Calculated properties

RuNiSi4 (#123) / DFT-PBEsol (remark: without LO-TO splitting) / highest optical phonon frequency at Γ 394 1/cm
CuCrP2S6 (C2) / LDA+U / maximum spin magnetic moment on a single atom 2.916 μ_B
HfZr2TiO8 (#25), at 6 GPa / DFT-PBEsol / cell volume per atom 10.1 A^3/atom
KI3 (potassium triiodide) (#139) / r2SCAN+D4 (remark: doubtful) / D(E) averaged from about 0.2 eV below to about 0.2 eV above EF 0.554 states/eV per atom
PbSe (lead monoselenide), atomically thin sheet, uniaxially strained in-plane by +1%, normal to a shortest lattice vector, remaining dimensions unchanged / DFT (LDA) / me* 0.12 mₑ
Sr2GaTaO6 (strontium gallium tantalate) (#87), (001) biaxial strain, ε = -1% / PET-OMat-S+D3(BJ) (machine-learned potential) / strain energy per atom 1.990 meV atom⁻¹ / average in-plane stress (tensile positive) -2.607 GPa
TaSb2PO10 (#38) / PET-OMat-S (machine-learned potential) (remark: without LO-TO splitting) / highest optical phonon frequency at Γ 1002 1/cm
HfSSe (#156) / PET-OMAD-S+D3(BJ) (machine-learned potential) / cell volume per atom 21.4 A^3/atom